[HSE06 (partly with r2SCAN force constants) + T-matrix and Boltzmann transport] 3C-SiC in #216, Ta replacing C, charge +1, Ta relaxed off the site, no free-carrier scattering (remark: the same calculation in r2SCAN missed its lab check on dopants that give free carriers; the defect's scattering is probably a little low; may not be converged in the phonon mesh; rough, as it's largely extrapolated to long waves; from a small supercell, whose images affect the defect strongly): κ_L at 300 K with 1 × 10²¹ defects/cm³ = 36.3 W m-1 K-1
[HSE06 (partly with r2SCAN force constants) + T-matrix and Boltzmann transport] GaN, Cu in an interstitial position, charge +1, no free-carrier scattering, 1e20 defects/cm³, averaged over directions (remark: the same calculation in r2SCAN missed its lab check on dopants that give free carriers; the defect's scattering is probably a little low): lattice thermal conductivity at 300 K with defect scattering from force-constant changes only (defect mass neglected) = 135 W m-1 K-1
[r2SCAN + T-matrix and Boltzmann transport] GaAs, Mo replacing Ga, charge +1, 2 unpaired electrons, no free-carrier scattering, 1e20 defects/cm³ (remark: this method missed its lab check on dopants that give free carriers; the defect's scattering is probably a little low; leaves out scattering by the defect's spin or reorientation): κ_L (300 K, defect IFC perturbation only) = 33.3 W m-1 K-1
[HSE06 (partly with r2SCAN force constants) + T-matrix and Boltzmann transport] rhombohedral GaInZnO4 in #160, Fe replacing Zn, ordered model, charge +2, 4 unpaired electrons, no free-carrier scattering, 1e20 defects/cm³, averaged over directions (remark: the same calculation in r2SCAN missed its lab check on dopants that give free carriers; the defect's scattering is probably a little low; leaves out scattering by the defect's spin or reorientation; the real, disordered material conducts heat much less well): lattice thermal conductivity κ_L at 300 K for a boundary mean free path of 20 nm = 5.01 W m-1 K-1, lattice thermal conductivity κ_L at 300 K for a boundary mean free path of 100 nm = 8.46 W m-1 K-1, lattice thermal conductivity κ_L at 300 K for a boundary mean free path of 1000 nm = 14.2 W m-1 K-1
[HSE06 (partly with r2SCAN force constants) + T-matrix and Boltzmann transport] zinc-blende InP in F-43m, interstitial Al, charge +3, no free-carrier scattering, 1e20 defects/cm³ (remark: the same calculation in r2SCAN missed its lab check on dopants that give free carriers; the defect's scattering is probably a little low): lattice thermal conductivity κ_L at 300 K for a boundary mean free path of 20 nm = 3.24 W m-1 K-1, lattice thermal conductivity κ_L at 300 K for a boundary mean free path of 100 nm = 6.34 W m-1 K-1, lattice thermal conductivity κ_L at 300 K for a boundary mean free path of 1000 nm = 12.9 W m-1 K-1
[r2SCAN + T-matrix and Boltzmann transport] beta-Si3N4, H in an interstitial position, charge +1, no free-carrier scattering, 1e20 defects/cm³, averaged over directions (remark: this method missed its lab check on dopants that give free carriers; the defect's scattering is probably a little low; this method makes the pure crystal's conductivity far too high): lattice thermal conductivity at 300 K with defect scattering from force-constant changes only (defect mass neglected) = 177 W m-1 K-1
[r2SCAN + T-matrix and Boltzmann transport] InN, H replacing N, charge +2, no free-carrier scattering, 1e20 defects/cm³, averaged over directions (remark: this method missed its lab check on dopants that give free carriers; the defect's scattering is probably a little low; rough, as an atom is too loosely held to be harmonic): lattice thermal conductivity κ_L at 300 K for a boundary mean free path of 20 nm = 9.07 W m-1 K-1, lattice thermal conductivity κ_L at 300 K for a boundary mean free path of 100 nm = 17.1 W m-1 K-1, lattice thermal conductivity κ_L at 300 K for a boundary mean free path of 1000 nm = 25.5 W m-1 K-1
[r2SCAN + T-matrix and Boltzmann transport] α-Ga2O3, Al replacing Ga, neutral, 1e20 defects/cm³, averaged over directions (remark: this method missed its lab check): lattice thermal conductivity at 300 K with defect scattering from the mass difference only = 16.0 W m-1 K-1, κ_L (300 K, defect IFC perturbation only) = 16.2 W m-1 K-1
[HSE06 (partly with r2SCAN force constants) + T-matrix and Boltzmann transport] AlN, Si in an interstitial position, charge +2, no free-carrier scattering, 1e20 defects/cm³, averaged over directions (remark: the same calculation in r2SCAN missed its lab check on dopants that give free carriers; the defect's scattering is probably a little low; rough, as a distortion around the defect is nearly unstable): lattice thermal conductivity κ_L at 300 K for a boundary mean free path of 20 nm = 24.5 W m-1 K-1, lattice thermal conductivity κ_L at 300 K for a boundary mean free path of 100 nm = 47.2 W m-1 K-1, lattice thermal conductivity κ_L at 300 K for a boundary mean free path of 1000 nm = 76.7 W m-1 K-1
[r2SCAN + T-matrix and Boltzmann transport] MgO, Fe replacing Mg, charge +1, 5 unpaired electrons, no free-carrier scattering, 1e20 defects/cm³ (remark: this method missed its lab check on dopants that give free carriers; the defect's scattering is probably a little low; leaves out scattering by the defect's spin or reorientation): lattice thermal conductivity κ_L at 300 K for a boundary mean free path of 20 nm = 17.7 W m-1 K-1, lattice thermal conductivity κ_L at 300 K for a boundary mean free path of 100 nm = 27.9 W m-1 K-1, lattice thermal conductivity κ_L at 300 K for a boundary mean free path of 1000 nm = 37.4 W m-1 K-1
[r2SCAN + T-matrix and Boltzmann transport] zinc blende GeSi in #216, Al in an interstitial position, ordered model, charge +1, no free-carrier scattering, 1e20 defects/cm³ (remark: this method missed its lab check on dopants that give free carriers; the real, disordered material conducts heat much less well): lattice thermal conductivity at 300 K with defect scattering from force-constant changes only (defect mass neglected) = 80.5 W m-1 K-1
[PBEsol (partly with r2SCAN force constants) + T-matrix and Boltzmann transport] cubic diamond (C), substitutional Cu dopant, neutral, 3 unpaired electrons, 1e20 defects/cm³ (remark: the same calculation in r2SCAN missed its lab check; leaves out scattering by the defect's spin or reorientation; from a small supercell, whose images affect the defect strongly): lattice thermal conductivity κ_L at 300 K for a boundary mean free path of 20 nm = 64.8 W m-1 K-1, lattice thermal conductivity κ_L at 300 K for a boundary mean free path of 100 nm = 177 W m-1 K-1, lattice thermal conductivity κ_L at 300 K for a boundary mean free path of 1000 nm = 338 W m-1 K-1